First-principles data

Q: What does r²SCAN give for an O atom (bonded to 1 In, 1 Ga and 2 Zn; to 1 In, 2 Ga and 1 Zn without the defect; 3.66 Å from the defect) at interstitial H (charge -1; as a hydroxyl; nearest metals Ga at 2.4 Å, In at 2.5 Å, Zn at 2.6 Å, In at 2.6 Å and Ga at 3.5 Å) in amorphous InGaZnO4 generated with a cooling rate of 3 K/ps (remark: such values missed their lab check; a learned potential made the glass; metals trap two of the electrons, and in HSE06 such forms are almost never as stable as charge +1; includes a lasting rearrangement of the glass)?
A: The C_Q(¹⁷O) is -3.82 MHz and the asymmetry η_Q of the quadrupole coupling tensor is 0.78.